Computed values

Compound; Theory; Valence offset (film less substrate) [eV]; Conduction offset (film less substrate) [eV]
NaInS2(10-14)/FeS2(100) heterostructure; r2SCAN+rVV10 with HSE06 band edges; -0.298; 0.267
P-3m1 Ge2As2Te5(0001) on P2/c InTaO4(010); r2SCAN+rVV10 with HSE06 band edges; 2.67; -2.24